First-principles data

When an O atom (bonded to 2 In and 1 Ga; 3.07 Å from the defect) at an O vacancy (charge +2; the missing O was bonded to 1 In, 2 Ga and 1 Zn; nearest metals Ga at 2.2 Å, Ga at 2.2 Å, In at 2.3 Å, Zn at 2.7 Å and In at 3.3 Å) in amorphous-phase InGaZnO4 is calculated with r2SCAN (remark: such values missed their lab check; a learned potential made the glass), the quadrupole coupling C_Q of ¹⁷O is 2.77 MHz and the field-gradient asymmetry η is 0.14.